RPBE//rev-vdW-DF2 run on CH3CHCH2 adsorbed on the Ir(211) surface precovered with 3.7 × 10^14 O atoms/cm², slab area 1.09 × 10⁻¹⁴ cm² per cell (remark: the same calculation in rev-vdW-DF2 missed its lab check on clean surfaces) finished: energy of adsorption (negative = exothermic) = -0.47 eV, E_ads − E_ads(clean surface), positive if weaker = 0.62 eV
r2SCAN meta-GGA run on Σ19 (116)[1-10] symmetric tilt bicrystal of bcc Mo with Cl at the grain boundary, segregant areal density 1.63 nm^-2 (remark: this method missed its lab check) finished: most negative segregation energy among the sites, from the most stable site in bulk Mo (negative = attractive) = -3.20 eV
a mean-field microkinetic model on rev-vdW-DF2 (worse than guessing on published processes) run on AB-type thermal ALD of Rh on Rh(211) (A = [RhCl(CO)2]2, B = O3), doses: 10 Pa for 2 s then 100 Pa for 10 s, with 5 s purges (remark: this model missed its lab check; every site acts as a step edge in the model; the model has no sink for the precursor's carbon, so any that stays limits growth; saturation is unsure, as dense layers rebuild the surface; by-products leave only because the model's crowding weakens their binding; unlimited, CVD-like growth from an endless supply of gas) finished: net GPC (Rh, 300 °C) = 190 atoms/nm², net GPC (Rh, 400 °C) = 8800 atoms/nm²
r2SCAN meta-GGA run on low-density amorphous structure of InGaZnO4 at 4.75 grams per cubic centimetre, O vacancy holding one H (charge 0; as H on metal; the missing O was bonded to 2 In, 1 Ga and 1 Zn; nearest metals Zn at 2.0 Å, Ga at 2.2 Å, In at 2.6 Å, In at 2.9 Å and Ga at 3.2 Å) (remark: not checked against measurements; a learned potential made the glass; this form is never the stable one in HSE06) finished: rms width of the whole ESR spectrum from In, Ga and H hyperfine coupling = 715.4 mT, standard deviation of the full EPR spectrum due to In, Ga and H hyperfine splittings excluding the largest-contributing nucleus = 36.2 mT, participation ratio P of the spin distribution (~170-atom cell, whole cell = 1) = 0.021